Computed values

When Ca4ZnO5 (space group I4) is calculated with HSE06, the volume is 13.1 Å³ per atom.